- Fe3In4 in C2/m: PBEsol+DMFT largest long-lived d-shell local moment in the paramagnetic state 2.130 μB, largest instantaneous d-shell magnetic moment 2.453 μB
- orthorhombic WTi2IrO8 in Cmm2, orthorhombic, -0.75% [001] uniaxial strain: PBEsol+DMFT largest long-lived d-shell local moment in the paramagnetic state 0.069 μB, largest instantaneous d-shell magnetic moment 1.186 μB, quasi-particle mass in units of the bare band mass 1.023
- tetragonal IrCo3CuAl3 in P4mm, tetragonal: PBEsol+DMFT largest long-lived d-shell local moment in the paramagnetic state 1.308 μB, largest instantaneous d-shell magnetic moment 1.742 μB, quasi-particle mass in units of the bare band mass 3.152
- tetragonal Ru3Ni in I4/mmm, tetragonal, under 2 GPa pressure: PBEsol+DMFT largest long-lived d-shell local moment in the paramagnetic state 0.179 μB, largest instantaneous d-shell magnetic moment 1.587 μB, quasi-particle mass in units of the bare band mass 1.329
- rhombohedral CoRu in R-3m, rhombohedral, under 9 GPa pressure: PBEsol+DMFT largest long-lived d-shell local moment in the paramagnetic state 0.413 μB, largest instantaneous d-shell magnetic moment 1.559 μB, quasi-particle mass in units of the bare band mass 1.537
- tetragonal TiRh4Zn2Ge in P4/mmm, tetragonal, ε_biax = -2% in the (001) plane: PBEsol+DMFT largest long-lived d-shell local moment in the paramagnetic state 0.029 μB, largest instantaneous d-shell magnetic moment 1.539 μB, quasi-particle mass in units of the bare band mass 1.095
- tetragonal Sc2FeAl4Sn2 in I4/mmm, tetragonal: PBEsol+DMFT largest long-lived d-shell local moment in the paramagnetic state 0.144 μB, largest instantaneous d-shell magnetic moment 1.639 μB, quasi-particle mass in units of the bare band mass 1.117
- tetragonal Cu2GaTiS4 in I-4, tetragonal, using the Cu2GaAlS4 cell parameters: PBEsol+DMFT largest long-lived d-shell local moment in the paramagnetic state 0.908 μB, largest instantaneous d-shell magnetic moment 1.587 μB, quasi-particle mass in units of the bare band mass 2.302
- monoclinic Fe2Co2Al7 in C2/m, monoclinic: PBEsol+DMFT largest long-lived d-shell local moment in the paramagnetic state 0.676 μB, largest instantaneous d-shell magnetic moment 1.786 μB, quasi-particle mass in units of the bare band mass 1.742
- tetragonal Cr4Al3 in I4/mmm, tetragonal, +1.6% (001) biaxial strain, out-of-plane dimension fixed: PBEsol+DMFT largest long-lived d-shell local moment in the paramagnetic state 0.485 μB, largest instantaneous d-shell magnetic moment 2.085 μB, quasi-particle mass in units of the bare band mass 1.458
- rhombohedral PdZrF6 in R-3, rhombohedral: PBEsol+DMFT largest long-lived d-shell local moment in the paramagnetic state 1.850 μB, largest instantaneous d-shell magnetic moment 1.888 μB
- rhombohedral Hf3Ru4Sb in R-3m, rhombohedral: PBEsol+DMFT largest long-lived d-shell local moment in the paramagnetic state 0.186 μB, largest instantaneous d-shell magnetic moment 1.463 μB, quasi-particle mass in units of the bare band mass 1.184
- monoclinic NiSn2P3 in Cm, monoclinic: PBEsol+DMFT largest long-lived d-shell local moment in the paramagnetic state 0.084 μB, largest instantaneous d-shell magnetic moment 1.009 μB, quasi-particle mass in units of the bare band mass 1.187
- monoclinic SrCaFeN2 in C2/m, monoclinic, -0.75% [100] uniaxial strain: PBEsol+DMFT largest long-lived d-shell local moment in the paramagnetic state 3.089 μB, largest instantaneous d-shell magnetic moment 3.261 μB
- tetragonal TiNbSn2As2 in P4mm, tetragonal, ε_biax = +1.5% in the (001) plane: PBEsol+DMFT largest long-lived d-shell local moment in the paramagnetic state 0.111 μB, largest instantaneous d-shell magnetic moment 1.750 μB, quasi-particle mass in units of the bare band mass 1.111
- tetragonal WIrNi2Ge2 in P4mm, tetragonal: PBEsol+DMFT largest long-lived d-shell local moment in the paramagnetic state 0.073 μB, largest instantaneous d-shell magnetic moment 0.989 μB, quasi-particle mass in units of the bare band mass 1.153
- tetragonal La2Ni2SnSiAs2 in P4mm, tetragonal: PBEsol+DMFT largest long-lived d-shell local moment in the paramagnetic state 0.072 μB, largest instantaneous d-shell magnetic moment 0.977 μB, quasi-particle mass in units of the bare band mass 1.153
- orthorhombic NbAs in Pnma, orthorhombic: PBEsol+DMFT largest long-lived d-shell local moment in the paramagnetic state 0.048 μB, largest instantaneous d-shell magnetic moment 1.728 μB, quasi-particle mass in units of the bare band mass 1.109
- tetragonal Cr2Fe5Ni in I4/mmm, tetragonal: PBEsol+DMFT largest long-lived d-shell local moment in the paramagnetic state 1.175 μB, largest instantaneous d-shell magnetic moment 2.352 μB, quasi-particle mass in units of the bare band mass 2.527
- tetragonal FeCo5Ga4 in P4/mmm, tetragonal, ε_biax = +0.8% in the (100) plane: PBEsol+DMFT largest long-lived d-shell local moment in the paramagnetic state 2.516 μB, largest instantaneous d-shell magnetic moment 2.741 μB
- tetragonal CrCo2NiN in P4/mmm, tetragonal: PBEsol+DMFT largest long-lived d-shell local moment in the paramagnetic state 1.353 μB, largest instantaneous d-shell magnetic moment 2.433 μB, quasi-particle mass in units of the bare band mass 2.261
- orthorhombic Ti6Co5Ir in Immm, orthorhombic: PBEsol+DMFT largest long-lived d-shell local moment in the paramagnetic state 0.613 μB, largest instantaneous d-shell magnetic moment 1.618 μB, quasi-particle mass in units of the bare band mass 1.775
- Mn2Co4SiGe in P4/mmm, -2% biaxial strain in the (001) plane: PBEsol+DMFT largest long-lived d-shell local moment in the paramagnetic state 3.349 μB, largest instantaneous d-shell magnetic moment 3.537 μB
- tetragonal NbB in I41/amd, tetragonal, under 10 GPa pressure: PBEsol+DMFT largest long-lived d-shell local moment in the paramagnetic state 0.052 μB, largest instantaneous d-shell magnetic moment 1.681 μB, quasi-particle mass in units of the bare band mass 1.064